DFT results

## pristine monoclinic ZrO2(-111), C atom (bonded to 3 H and N; one of 5 alike) of intact adsorbed HfCp(NMe2)3, adsorbed at a surface density of 0.75 × 10¹⁴ per cm²
PBEsol ΔSCF on r2SCAN+rVV10 geometries results
remark: not checked against measurements
core-level C 1s binding-energy shift (relative to C bonded to 3 H and N in gaseous HfCp(NMe2)3): -0.50 eV

## gas-phase reaction SnF3(OH) → SnF3 + OH
a collision-limit estimate on PBE0-D3(BJ) results
remark: not checked against measurements
log10 of an upper bound on the high-pressure rate constant in s⁻¹ (200 °C): -20.5
log10 of an upper bound on the high-pressure rate constant in s⁻¹ (300 °C): -13.9
log10 of an upper bound on the high-pressure rate constant in s⁻¹ (400 °C): -9.2

## reconstructed clean β-Ga2O3(010) surface after adsorption of 5.1 HBr molecules per nm², A = 1.37 nm² per surface cell
r2SCAN+rVV10 results
remark: a rebuilt layer, which a real surface needn't reach
mean Bader charge before the modification (surface Ga bonded to 1 Br of the added atoms): 1.93 e
mean Bader charge after the modification (surface Ga bonded to 1 Br of the added atoms): 1.85 e
mean length of the intact back bonds to O before the modification (surface Ga bonded to 1 Br of the added atoms): 1.978 Å
mean length of the intact back bonds to O after the modification (surface Ga bonded to 1 Br of the added atoms): 1.918 Å

## Pt(111) slab with a single B-for-Pt substitution at 2.3 Å depth, structural relaxation displaces boron from the site
rev-vdW-DF2 results
remark: this method missed its lab check on pure metals
substitution energy (B taken from gaseous BH3 minus 3/2 H2, Pt returned to solid Pt): -1.45 eV
segregation energy (from the like site 4.6 Å deep, negative if this site is favored): -0.56 eV

## gas-phase reaction Rh(CH2CHCH2)(CO)2 + N2H4 → Rh(NH2NH)(CO)2 + CH3CHCH2
PW6B95-D3(BJ)//ωB97X-D3(BJ) results
remark: the same calculation in ωB97M-V missed its lab check on transition metals' reaction enthalpies
reaction enthalpy at 298 K: 19.5 kJ/mol

## amorphous HfO2 surface with an OH density of 6.7 nm⁻², reaction O-H* + HfCp(NMe2)3 → O-Hf(C5H5)(NMe2)2* + HNMe2 (HfCp(NMe2)3 = (cyclopentadienyl)tris(dimethylamido)hafnium) at a full inhibitor layer of pyrrole (bound by pyrrole + OH* → C4H4N* + H2O; 3.3 per nm²), 1.19 nm² periodic slab, gas held at 10 Pa
transition-state theory on ωB97M-V//r2SCAN+rVV10 results
remark: not checked against measurements; one patch of a glass that a learned potential made; with estimated vibrations
log10 of the rate constant of the reaction from the adsorbed state in s⁻¹ (250 °C): -10.1

## surface dissociation step AlFI* + * → AlI* + F* on Al/Co-terminated CoAl(110)
harmonic transition-state theory on rev-vdW-DF2 results
remark: this method missed its lab check on barriers; a bond is so stretched that an adsorbate may be little more than its pieces
log10 of the forward rate constant in s⁻¹ (200 °C): -3.0
log10 of the forward rate constant in s⁻¹ (300 °C): -0.3
log10 of the forward rate constant in s⁻¹ (400 °C): 1.7

## isolated Pt atom adsorbed on a bare, distorted cubic TaN(100) slab, no reaction with the surface
RPBE results
remark: the same calculation in r2SCAN+rVV10 missed its lab check; a soft, vacancy-free slab, unlike the real crystal
binding energy against the free atom (positive if bound): 4.21 eV

## self-trapped holes (a peroxide at charge +2) in amorphous In-Ga-Zn oxide (In:Ga:Zn = 1:1:2)
HSE06 (relaxed in HSE06) results
remark: a learned potential made the glass; not checked against measurements, and a related check on crystals missed
standard deviation over sites at the top of the valence band of the transition level (+2/0): 0.10 eV
standard deviation over sites at the top of the valence band of the transition level (+2/+1): 0.22 eV
standard deviation over sites at the top of the valence band of the transition level (+1/0): 0.26 eV
standard deviation over sites at the top of the valence band of the transition level above valence band (+2/0): 0.10 eV
standard deviation over sites at the top of the valence band of the transition level above valence band (+2/+1): 0.25 eV
standard deviation over sites at the top of the valence band of the transition level above valence band (+1/0): 0.22 eV

## anatase TiO2 with 2 N for O and 1 O vacancy in 8 formula units, lowest arrangement found, stress-free
HSE06 on r2SCAN+rVV10 geometries results
remark: the same calculation in r2SCAN+rVV10 missed its lab check; these methods wrongly put other TiO2 phases below rutile
energy relative to the rutile phase: -168.7 meV per formula unit

## pre-reaction complex of the gas-phase protolysis SiH2Cl2 + N2H4 → SiH2ClNHNH2 + HCl, total electron spin 0
ωB97X-D3(BJ) results
H-Cl distance (bond that the reaction forms): 2.63 Å
H-Cl Mayer bond order (bond that the reaction forms): 0.04

## SiGe [F-43m], recoiling Si atom, bonded to 4 Ge, 144-atom cell at 0 K, kicked about 3° off [111], 3° from pointing at a bonded neighbour, on a line that passes 0.1 Å from the Ge atom 2.4 Å ahead
r2SCAN molecular dynamics results
remark: not checked against measurements
threshold displacement energy (for any lasting damage): 15.0 eV
threshold displacement energy (for a Frenkel pair, not necessarily of the struck atom): 15.0 eV

## reaction CN* → C* + N* on Si-terminated C54-TiSi2(111)
rev-vdW-DF2 results
remark: the surface itself rearranges
C-N distance in the transition state (breaking bond): 1.78 Å
magnitude of the transition state's imaginary frequency (rigid slab): 334 cm-1
net Bader charge on the adsorbate in the transition state: -3.15 e
zero-point correction to the forward barrier: -0.07 eV

## Si-terminated CoSi2(111) slab with Cl substituted at one Si site 4.5 Å below the surface
rev-vdW-DF2 results
height of Cl above the clean surface's top atoms: -4.58 Å
displacement of Cl from the lattice site: 0.04 Å
distance from Cl to the nearest Co: 2.28 Å
distance from Cl to the nearest Si: 2.75 Å
Bader charge of Cl: -0.50 e
largest displacement of a host atom: 0.21 Å

## the reaction Ru(dmpd)2* → Ru(dmpd)* + dmpd* on Ru(10-11), dmpd: 2,4-dimethylpentadienyl
r2SCAN+rVV10//rev-vdW-DF2 results
remark: the same calculation in rev-vdW-DF2 missed its lab check; the path may rise further; only an estimate, as no saddle converged
activation barrier from the adsorbed reactant: 0.37 eV
energy of the transition state relative to the gas-phase reactant: -1.34 eV

## a-InGaZnO (In:Ga:Zn = 3:1:2), O atom (bonded to 2 In and 1 Ga; 3.18 Å from the defect) at interstitial H (charge +1; as a hydroxyl; nearest metals Zn at 2.5 Å, In at 2.7 Å, Ga at 2.8 Å, Ga at 3.0 Å and In at 3.1 Å)
LAK on r2SCAN geometries results
remark: such values missed their lab check; a learned potential made the glass; the structure isn't a minimum in HSE06
quadrupole coupling C_Q of ¹⁷O: 5.45 MHz

## bare a-InGaZnO4 surface, C atom (in CF; bonded to F, and to O and Ga of the surface) of reacted CF2 (split into CF (on Ga and O) and F (on Ga and Zn)), adsorbed at a surface density of 0.86 × 10¹⁴ per cm²
r2SCAN+rVV10 results
remark: one small patch, and a learned potential made the glass; other products may be lower
bond length C-F: 1.32 Å
bond length C-O (to the surface): 1.22 Å
bond length C-Ga (to the surface): 2.04 Å
height above the adsorbate-free surface's top heavy atom: 0.0 Å

## the gas-phase reaction PMe2(NH2) → PMe2 + NH2
PBE0-D3(BJ) results
P-N distance to the leaving ligand in the reactant: 1.705 Å
total Wiberg-Mayer bond order to the leaving ligand: 0.95
relaxed force constant of the bond that breaks: 343 N/m
Bader charge on the leaving ligand in the reactant: -0.71 e
electronic dissociation energy to unrelaxed fragments: 350 kJ/mol

## α-cristobalite SiO2(101) slab with single (Q3) silanols at a coverage of 4.9 nm⁻², adsorbed product of the step O-Hf(OMe)3* + H2O → O-Hf(OH)(OMe)2* + MeOH (earlier: Hf(OMe)4 monomer binds at O-H and loses OMe as MeOH), adsorbed at a surface density of 0.61 × 10¹⁴ per cm²
r2SCAN on r2SCAN+rVV10 geometries results
remark: the product may have lower forms
shift of the vacuum level by the adsorbate (relative to the adsorbate-free surface): -0.57 eV

## the gas-phase dissociative ionization e⁻ + MoO2Cl(NEt2) → MoOCl(NEt2)⁺ + O + 2 e⁻
ωB97M-V//ωB97X-D3(BJ) results
remark: not checked against measurements
thermochemical threshold energy at 0 K: 13.63 eV

## H2 surface species on ScSi(010) with Sc and Si in the topmost layer (axis lengths c < a < b)
detailed balance with unit sticking on rev-vdW-DF2 results
remark: this method missed its lab check on binding energies
log10 of the desorption rate constant in s⁻¹ (200 °C): 11.9
log10 of the desorption rate constant in s⁻¹ (300 °C): 12.1
log10 of the desorption rate constant in s⁻¹ (400 °C): 12.3

## Ir(111) with a quarter monolayer of O adsorbed at fcc hollows in a (2×2) pattern, surface Ir atom (bonded to 9 Ir, and to 2 Si of the adsorbate; 1.3 Å below the adsorbate-free surface's top heavy atom) beside reacted Si2H6 (split into HOSi (with O from the slab, on Ir), 4 × H (on Ir) and SiH (on Ir and O)), adsorbed at a surface density of 0.98 × 10¹⁴ per cm²
r2SCAN+rVV10 results
remark: other products may be lower
shortest bond length Ir-Ir: 2.62 Å
longest bond length Ir-Ir: 2.85 Å
shortest bond length Ir-Si (to the adsorbate): 2.72 Å
longest bond length Ir-Si (to the adsorbate): 2.74 Å

## Al on the Ni site at the Σ11 (113)[1-10] symmetric tilt grain boundary in fluorite NiSi2, Ni-site substitution, d = 1.9 Å from the GB plane, GB area per solute 0.72 nm²
r²SCAN results
remark: not checked against measurements
segregation energy from a substitutional site in bulk NiSi2 (negative if bound): -0.46 eV

## the Σ33 (225)[1-10] symmetric tilt grain boundary in rock-salt MgO
PBEsol results
remark: not checked against measurements
work of separation: 2.14 J/m²

## 3.5 C atoms per nm² between two MnP-type NiSi(010) crystals, stack order bottom → top, close-packed rows ∥
r²SCAN results
remark: an idealized interface
net Bader charge per area of the C: -5.9 e/nm²

## Ti at the Σ11 (113)[1-10] symmetric tilt grain boundary in fcc Rh, dopant on Rh site, 2.78 dopant atoms/nm²
r2SCAN + Landauer transport results
remark: this method missed its lab check on pure metals' clean boundaries; may not be converged
specific resistance added to the clean boundary's: 0.115 fΩ m²
specific resistance: 0.309 fΩ m²
mean electron reflection probability: 42.2 %
Landauer conductance per area: 1.365 ×10¹⁵ S/m²

## yttrium vacancy on the yttrium-terminated (010) face of YSi in the CrB structure, bulk-truncated surface, most stable termination
RPBE results
remark: not checked against measurements; uses lower magnetic states in which it wasn't relaxed; this ideal face wouldn't be stable in equilibrium
effective formation energy (against the bulk, stoichiometric crystal at 300 °C): 0.54 eV

## the reaction CH3CCC(CH3)O* → CH3CCCCH3* + O* on Al-terminated RuAl(100)
rev-vdW-DF2 results
remark: this method missed its lab check
activation barrier from the adsorbed reactant: 0.96 eV
energy of the transition state relative to the gas-phase reactant: -1.98 eV

## CaZn2Ge2 [I4/mmm], crystal structure from r2SCAN
LAK + Boltzmann transport with a constant mean free path results
remark: the same calculation in r2SCAN missed its lab check
apparent carrier density from the size of the mean Hall coefficient at 295 K: 7.07 ×10²² cm⁻³
Hall mobility at 295 K per nm of mean free path: 0.354 cm²/(V s)

## gas-phase reaction Hf(NEt2)(OMe)3 → HfH(OMe)3 + EtN=CHMe
PBE0-D3(BJ) results
remark: not checked against measurements
reaction enthalpy at 298 K: 171.0 kJ/mol
reaction entropy at 298 K and 1 bar: 173 J/(mol K)

## AlSb, Cu interstitial defect, under the most favourable growth conditions for the dopant, Δμ_Cu = -0.11 eV relative to the elemental phase
r2SCAN+rVV10 with HSE06 band edges results
remark: a lower state may be missing; the guest may have taken a host atom's site; not checked against measurements
formation energy with Fermi level at valence band top (charge -1): 3.17 eV

## InP, P antisite on the In site, charge +2, Td symmetry, local vibrational mode: the 2nd highest of 2 found about its light atoms, mostly of atoms other than the defect's P, 3-fold degenerate, in a phonon gap
HSE06 at r2SCAN's lattice results
remark: its lab check passed, but had no case like this; further local modes may be missing
harmonic wavenumber (64-site cell, one k-point): 261 cm-1